Computed values

* monoclinic Ca₃Lu₃As₂PS₃ (Cm): HSE06 density ρ 5.505 g/cc, average nearest-neighbor distance 2.797 Å, a-axis length 6.962 Å, b-axis lattice constant 12.06 Å, c lattice constant 7.022 Å, conventional unit-cell parameter β 109.3 deg
* rhombohedral Y₄Si₂SeS (R3m): r2SCAN density ρ 4.398 g/cc, average nearest-neighbor distance 2.867 Å, a-axis length 4.027 Å, c lattice constant 84.32 Å, Si-site bond length averaged over the 6 nearest neighbours 2.839 Å
* orthorhombic TaCuTe₅ (Cmcm): r2SCAN+rVV10 density ρ 7.579 g/cc, average nearest-neighbor distance 2.713 Å, a-axis length 3.709 Å, b-axis lattice constant 13.67 Å, c lattice constant 15.25 Å, Cu-site bond length averaged over the 6 nearest neighbours 2.662 Å
* Ru2CoPtNi2 (P4mm): PBEsol density ρ 13.06 g/cc, average nearest-neighbor distance 2.536 Å, a-axis length 2.605 Å, c lattice constant 10.75 Å, Ru-site bond length averaged over the 12 nearest neighbours 2.564 Å
* tetragonal BaLa₅Te₈ (I4̄): r2SCAN density ρ 6.495 g/cc, average nearest-neighbor distance 3.273 Å, a-axis length 9.838 Å, c lattice constant 9.789 Å, Te-site bond length averaged over the 9 nearest neighbours 3.516 Å
* orthorhombic ordered LaSb₀.₈As₀.₂ (Immm): r2SCAN density ρ 6.108 g/cc, average nearest-neighbor distance 3.214 Å, a-axis length 4.576 Å, b-axis lattice constant 6.499 Å, c lattice constant 22.97 Å, Sb-site bond length averaged over the 6 nearest neighbours 3.263 Å
* cubic WCo₁₂ (Im3̄): PBEsol density ρ 10.21 g/cc, average nearest-neighbor distance 2.384 Å, a-axis length 6.619 Å, Co-site bond length averaged over the 11 nearest neighbours 2.481 Å
* Nb3S5Se (P3m1): r2SCAN+D3(BJ) density ρ 4.827 g/cc, average nearest-neighbor distance 2.483 Å, a-axis length 3.352 Å, c lattice constant 18.31 Å, Nb-site bond length averaged over the 6 nearest neighbours 2.492 Å
* orthorhombic Ti₁₅Cd₆Bi₂As (Fmmm): r2SCAN density ρ 7.235 g/cc, average nearest-neighbor distance 2.816 Å, a-axis length 5.766 Å, b-axis lattice constant 17.28 Å, c lattice constant 17.38 Å, Cd-site bond length averaged over the 12 nearest neighbours 2.997 Å
* orthorhombic HfZr₃CN₂ (Imm2): r2SCAN density ρ 8.322 g/cc, average nearest-neighbor distance 2.250 Å, a-axis length 4.585 Å, b-axis lattice constant 4.587 Å, c lattice constant 9.340 Å, mean distance between the Zr site and its first-shell neighbors 2.303 Å
* tetragonal Co₂FeNi₃ (P4/mmm): PBEsol density ρ 9.214 g/cc, average nearest-neighbor distance 2.433 Å, a-axis length 2.433 Å, c lattice constant 10.65 Å, Co-site bond length averaged over the 12 nearest neighbours 2.452 Å
* Ca3FeRuS8 (R3m): r2SCAN density ρ 3.092 g/cc, average nearest-neighbor distance 2.297 Å, a-axis length 6.339 Å, c lattice constant 24.71 Å, mean distance between the S site and its first-shell neighbors 2.151 Å
* trigonal CaScAu₂Ge₂ (P3̄m1): r2SCAN density ρ 8.496 g/cc, average nearest-neighbor distance 2.737 Å, a-axis length 4.416 Å, c lattice constant 7.225 Å, Au-site bond length averaged over the 3 nearest neighbours 2.551 Å
* orthorhombic MgTaPd₂ (Cmmm): r2SCAN density ρ 10.89 g/cc, average nearest-neighbor distance 2.747 Å, a-axis length 7.423 Å, b-axis lattice constant 11.88 Å, Ta-site bond length averaged over the 14 nearest neighbours 2.968 Å
* VTe3 (P21/m): rev-vdW-DF2 density ρ 6.880 g/cc, average nearest-neighbor distance 2.741 Å, a-axis length 6.150 Å, b-axis lattice constant 3.554 Å, c lattice constant 9.913 Å, conventional unit-cell parameter β 104.9 deg
* ZrFe2Pd9 (P4/mmm): PBEsol density ρ 11.01 g/cc, average nearest-neighbor distance 2.709 Å, a-axis length 3.884 Å, c lattice constant 11.61 Å, Fe-site bond length averaged over the 12 nearest neighbours 2.723 Å
* monoclinic BaSrCd₄O₆ (C2/m): PBEsol density ρ 7.273 g/cc, average nearest-neighbor distance 2.394 Å, a-axis length 17.56 Å, b-axis lattice constant 3.500 Å, c lattice constant 6.098 Å, conventional unit-cell parameter β 110.1 deg
* tetragonal Li₃CdSc₈Ni₄ (I4/mmm): r2SCAN density ρ 4.033 g/cc, average nearest-neighbor distance 2.805 Å, a-axis length 6.374 Å, c lattice constant 14.75 Å, Cd-site bond length averaged over the 14 nearest neighbours 3.229 Å
* tetragonal Zr₄MnPd₃ (P4/mmm): r2SCAN density ρ 8.576 g/cc, average nearest-neighbor distance 2.836 Å, a-axis length 3.231 Å, c lattice constant 13.71 Å, mean distance between the Zr site and its first-shell neighbors 2.985 Å
* orthorhombic Mn₂Fe₂Pd₃ (Imm2): PBEsol (remark: doubtful) density ρ 10.12 g/cc, average nearest-neighbor distance 2.494 Å, a-axis length 2.645 Å, b-axis lattice constant 3.547 Å, c lattice constant 18.93 Å, Pd-site bond length averaged over the 14 nearest neighbours 2.819 Å
* monoclinic MgSiSe₃ (C2/c): r2SCAN density ρ 4.060 g/cc, average nearest-neighbor distance 2.338 Å, a-axis length 12.63 Å, b-axis lattice constant 11.75 Å, c lattice constant 6.581 Å, conventional unit-cell parameter β 104.2 deg
* Mn2NiGaN (P4/mmm): PBEsol density ρ 7.950 g/cc, average nearest-neighbor distance 2.021 Å, a-axis length 3.714 Å, c lattice constant 3.821 Å, Ni-site bond length averaged over the 2 nearest neighbours 1.911 Å
* CsCl-type zinc(II) oxide: r2SCAN density ρ 7.247 g/cc, average nearest-neighbor distance 2.296 Å, a-axis length 2.652 Å, Zn-site bond length averaged over the 8 nearest neighbours 2.296 Å [lab value: ZnO (zincite, P63mc): density = 5.675 g/cm³ (298 K, theoretical, from X-ray diffraction)]
* monoclinic BaCaMn₄Sb₄ (Pm): PBEsol density ρ 6.553 g/cc, average nearest-neighbor distance 2.666 Å, a-axis length 7.211 Å, b-axis lattice constant 4.118 Å, c lattice constant 7.547 Å, conventional unit-cell parameter β 91.28 deg